rhombohedral PbZnO3 (space group No. 148) / DFT-HSE06 / computed minimum vertical gap between the valence and conduction bands: 1.39 eV
trigonal Mn4GeSe2 (space group No. 164) / DFT-HSE06 / computed minimum vertical gap between the valence and conduction bands: 2.14 eV